SrCa2Cu2 [Cc, monoclinic], neutral Ca vacancy (3-fold site), 30-atom cell
functional: vdW-DF2
density of states N(E) averaged over approximately EF ± 0.4 eV: 0.664 states/eV per atom

CoAl2S4 [I4_1/amd, tetragonal], Hg replacing Al, 1 in 8
functional: PBEsol+DMFT
remark: not the ground state
largest paramagnetic-state d-shell local moment at long times: 2.817 μB
largest instantaneous d-shell moment m_inst: 2.873 μB

Ba3MgGe2 [Ibam, orthorhombic]
functional: MACE-MPA-0 (machine-learned potential)
frequency of the lowest Γ-point optical mode (negative values denote imaginary frequencies): 40.71 cm-1

RbLiCl2 [Cmcm, orthorhombic], (100) surface, 6.1 Å film
functional: DFT-LDA
electron affinity χ: 2.05 eV

MnN4H8Cl2 [C2/m], neutral Cl vacancy, 45-atom cell
functional: GW (G0W0@r2SCAN)
remark: doubtful
computed maximum bandgap in the neighbourhood of the Fermi energy: 1.755 eV

Mn2BrI5 [Amm2, orthorhombic]
functional: r2SCAN+rVV10
a-axis lattice constant: 6.616 Å
unit-cell edge length b: 11.97 Å
length of lattice vector c: 6.793 Å
density ρ: 5.088 g/cm³
average distance from each atom to its closest neighbor: 2.702 Å
average distance between Br and its 2 nearest neighbours: 2.567 Å

BaSrAl4Ge4 [Cmmm, orthorhombic]
functional: HSE06 hybrid DFT
density of states N(E) averaged over approximately EF ± 0.4 eV: 0.165 states/eV per atom

CdZn3Te4 [P-4m2], neutral Zn-on-Cd antisite, 32-atom cell, from the pure elements
functional: r2SCAN+D4
formation energy E_f: -0.03 eV

TiPSe [Immm, orthorhombic], (001) surface, 12.0 Å film
functional: v2-sregTM
work function φ: 5.27 eV

CaYAgS3 [P2_1/m, monoclinic], (100) surface, 7.3 Å film
functional: DFT-LDA
electron affinity χ: 4.43 eV

ScTi3In3 [P63/m], (0001) surface, 7.0 Å film
functional: HSE06 hybrid DFT
density of states N(E) averaged over approximately EF ± 0.2 eV: 0.933 states/eV per atom

Li8Pb3 [C2/m, monoclinic], (110) surface, 8.1 Å film
functional: HSE06 hybrid DFT
computed band gap Eg: 0.00 eV